Computed values

C substituting for O near the a-SiO2/a-InGaZnO4 interface, 2.5 Å into the amorphous InGaZnO4 from interface 2 | DFT (r2SCAN) (remark: one site in one model; one charge is only metastable; includes a wider rearrangement of the stack; its depth differs with its charge; the same calculation in HSE06 missed its lab check) | +2/+1 trap level above the valence band edge of amorphous InGaZnO4 2.61 eV
interstitial H near the interface of amorphous Al2O3 on amorphous InGaZnO4, 5.2 Å into the amorphous Al2O3 from interface 2, bonded to 1 O at charge +1, bonded to 1 Al at charge -1 | hybrid DFT (HSE06) (remark: one site in one model; one charge is only metastable; its depth differs with its charge; this method missed its lab check) | +1/-1 trap level above the valence band edge of amorphous InGaZnO4 3.74 eV | trap level (+1/-1) below EC of a-InGaZnO4 -1.12 eV
vacant Ga site near the interface of an amorphous HfO2 overlayer on amorphous InGaZnO4, 1.0 Å into the amorphous InGaZnO4 from interface 1 | HISS (remark: one site in one model; the glass itself may hold the carrier; the defect moves or rebonds away from this site; includes a wider rearrangement of the stack; the same calculation in HSE06 missed its lab check) | -1/-3 trap level above the valence band edge of amorphous InGaZnO4 3.48 eV